crystal & space group & system & method & remark & quadrupole coupling eQVzz/h of ⁷³Ge [MHz] & field-gradient asymmetry η & net spin on the atom (in its Voronoi cell) [electrons] & net s spin on the atom (in its PAW sphere) [electrons] & net p spin on the atom (in its PAW sphere) [electrons] & net d spin on the atom (in its PAW sphere) [electrons] \\
\hline
α-quartz GeO2 & P3121 & Al on Ge's site, charge 0, spin 1/2, about C1 symmetry, nucleus: Ge with 4 O at 1.72 to 1.75 Å, 3.97 Å from the atom with the most spin & HSE & HSE06, which gave the structure, may spread the hole too far & 16.8 & 0.53 & -0.001 & -0.001 & -0.002 & 0.002 \\